Computed values

Q: What does optPBE-vdW give for C₁₁H₂₀N₂Se₃ (P1) (remark: doubtful: it includes the strain energy of another functional's geometry)?
A: The formation energy is -0.07 eV per atom.